Calculated properties

ZnLiSr [P4/nmm, No. 129] | PET-OMat-S (machine-learned potential) | min. optical phonon freq. at Γ (imag. as negative): 68.49 cm-1
Ni$_4$PdCo [Cmmm, No. 65] | PET-OMat-S (machine-learned potential) | min. optical phonon freq. at Γ (imag. as negative): 146.3 cm-1
C15 Laves phase V$_2$Ta, (111) biaxial strain, ε$_∥$ = +1.6%, ε$_⊥$ = 0 | HISS | min. optical phonon freq. at Γ (imag. as negative): -137.1 cm-1
L10 AuCu [P4/mmm] | EAM (force field) | min. optical phonon freq. at Γ (imag. as negative): 138.6 cm-1
GaInSc$_2$O$_6$ [P$\bar{3}$m1, No. 164], uniaxially strained by -2% along [0001] | MACE-MPA-0 (machine-learned potential) | min. optical phonon freq. at Γ (imag. as negative): 21.16 cm-1
Ga$_2$SrO$_4$ [P2$_1$/m, No. 11], in the unit cell of SrIn$_2$O$_4$ | r²SCAN | min. optical phonon freq. at Γ (imag. as negative): -169.8 cm-1 | relative permittivity ε$_r$ (electronic contribution, averaged over directions): 3.794 | zero-frequency electronic refractive index (directional average): 1.948
BiLi$_4$K$_2$Sb [Pmm2, No. 25], uniaxially strained by -1.5% along [001] | GGA-PBEsol | min. optical phonon freq. at Γ (imag. as negative): 62.67 cm-1
GaAl3N4 [P3m1], at 10 GPa | r²SCAN | min. optical phonon freq. at Γ (imag. as negative): 131.6 cm-1 | lattice thermal conductivity at 300 K, averaged over x, y and z: 195.5 W/mK | κ$_L$ (⊥ c, 300 K): 240.2 W/mK | lattice thermal conductivity κ$_L$ along c at 300 K: 106.3 W/mK | Tr(κ$_L$)/3 at 300 K with zero isotopic mass variance: 205.1 W/mK